Simulation summary

trigonal GaAlNAs (space group P3m1), -0.75% uniaxial strain along [0001]; PET-OMat-S (machine-learned potential); energy relative to the unstrained structure 0.467 meV per atom; σ (uniaxial, tension positive) -1.177 GPa
cubic Fe5Co3 (space group Im-3m), +1.5% biaxial strain in the (111) plane; CHGNet 0.3.0 (machine-learned potential); energy relative to the unstrained structure 4.468 meV per atom; half-trace of the in-plane stress tensor (compression negative) 4.214 GPa
orthorhombic AlTaO4 (space group Pbcn), -1.6% biaxial strain in the (010) plane; MACE-MPA-0 (machine-learned potential); energy relative to the unstrained structure 6.773 meV per atom; half-trace of the in-plane stress tensor (compression negative) -6.687 GPa
monoclinic MnFeNi2 (space group C2/m), -1% uniaxial strain along [100]; MEAM (force field) (remark: not the ground state); energy relative to the unstrained structure 0.813 meV per atom; σ (uniaxial, tension positive) -2.260 GPa
trigonal ordered Ge0.25Si0.75 (space group P3m1), +2.4% biaxial strain in the (0001) plane, other dimensions held; DFT (PBE); energy relative to the unstrained structure 15.27 meV per atom; half-trace of the in-plane stress tensor (compression negative) 4.617 GPa
tetragonal Sr2ZrSnO6 (space group I4/m), +2% biaxial strain in the (110) plane; DFT (PBEsol); energy relative to the unstrained structure 11.35 meV per atom; half-trace of the in-plane stress tensor (compression negative) 6.588 GPa
orthorhombic FeCo2Ni4Au (space group Pmm2), +2% biaxial strain in the (100) plane, other dimensions held; MACE-MPA-0 (machine-learned potential); energy relative to the unstrained structure 11.50 meV per atom; half-trace of the in-plane stress tensor (compression negative) 7.219 GPa
ZnSn2GeO4 (space group Cm), -1.2% biaxial strain in the (100) plane; MACE-MPA-0 (machine-learned potential); energy relative to the unstrained structure 2.102 meV per atom; half-trace of the in-plane stress tensor (compression negative) -1.684 GPa
orthorhombic Ga2AlAs3 (space group Imm2), +1% biaxial strain in the (001) plane; GFN1-xTB (tight binding); energy relative to the unstrained structure 1.162 meV per atom; half-trace of the in-plane stress tensor (compression negative) 0.780 GPa
CdHg2Zn2S5 (space group Imm2), -1.5% biaxial strain in the (010) plane; PET-MAD-S 1.6 (machine-learned potential); energy relative to the unstrained structure 3.008 meV per atom; half-trace of the in-plane stress tensor (compression negative) -1.399 GPa
cubic LaAlO3, +1.5% shear strain between [110] and [001]; PET-OMat-S (machine-learned potential); energy relative to the unstrained structure 1.167 meV per atom; shear stress component 2.233 GPa
tetragonal Ni6InAs (space group P4/mmm), -1.5% biaxial strain in the (001) plane; DFT (PBE); energy relative to the unstrained structure 4.009 meV per atom; half-trace of the in-plane stress tensor (compression negative) -3.503 GPa
tetragonal Mg2HgSeTe2 (space group I-4m2), +3.6% biaxial strain in the (001) plane; DFT (PBEsol); energy relative to the unstrained structure 8.052 meV per atom; half-trace of the in-plane stress tensor (compression negative) 1.120 GPa
rhombohedral NaYF4 (space group R-3m), +0.5% uniaxial strain along [0001]; DFT (PBE); energy relative to the unstrained structure -0.030 meV per atom; σ (uniaxial, tension positive) 0.275 GPa
CsCl-type LiPb, -3.6% uniaxial strain along [110], other dimensions held; PET-MAD-S 1.6 (machine-learned potential); energy relative to the unstrained structure 4.828 meV per atom; σ (uniaxial, tension positive) -2.014 GPa
rhombohedral Cu7Al (space group R-3m), -2.4% biaxial strain in the (11-20) plane; PET-MAD-S 1.6 (machine-learned potential); energy relative to the unstrained structure 10.94 meV per atom; half-trace of the in-plane stress tensor (compression negative) -6.062 GPa
TaNbP2 (space group Imm2), +3% shear strain between [010] and [100]; WC; energy relative to the unstrained structure 8.887 meV per atom; shear stress component 6.057 GPa
rock-salt AgCl (space group Fm-3m), -0.75% uniaxial strain along [110]; DFT (PBEsol); energy relative to the unstrained structure 0.062 meV per atom; σ (uniaxial, tension positive) -0.121 GPa
monoclinic SnSi11 (space group Cm), +3% biaxial strain in the (001) plane; GFN1-xTB (tight binding); energy relative to the unstrained structure 15.60 meV per atom; half-trace of the in-plane stress tensor (compression negative) 3.539 GPa
Bi8Te9 (space group R-3m), +0.75% uniaxial strain along [11-20]; PBE+D3(BJ); energy relative to the unstrained structure 0.268 meV per atom; σ (uniaxial, tension positive) 0.340 GPa
GeTe, two-dimensional (2D) nanosheet, +2% biaxial strain in its plane; DFT (r2SCAN); energy relative to the unstrained structure 4.644 meV per atom; mean in-plane 2D stress (positive = tensile) 0.804 N/m
HfPtS4 (space group P2/m), +2.4% biaxial strain in the (100) plane, other dimensions held; PBE+D3(BJ); energy relative to the unstrained structure 10.84 meV per atom; half-trace of the in-plane stress tensor (compression negative) 3.620 GPa
tetragonal BaMnSb2 (space group I4/mmm), +1.5% uniaxial strain along [001], other dimensions held; MACE-MPA-0 (machine-learned potential); energy relative to the unstrained structure 1.418 meV per atom; σ (uniaxial, tension positive) 0.983 GPa
rhombohedral SiC4 (space group R3m), +2% biaxial strain in the (0001) plane; GFN1-xTB (tight binding); energy relative to the unstrained structure 13.29 meV per atom; half-trace of the in-plane stress tensor (compression negative) 13.48 GPa